DFT results

MS0 gives the (001) surface of TlO$_4$Br in Pnma (thickness t = 3.8 Å) (remark: doubtful: it includes the strain energy of another functional's geometry) a γ$_{surf}$ of 0.1 J m⁻².
HSE06 hybrid DFT predicts that the (001) surface of IrScY in Pnma (thickness t = 12.8 Å) (remark: doubtful: it includes the strain energy of another functional's geometry) has a γ$_{surf}$ of 1.2 J m⁻².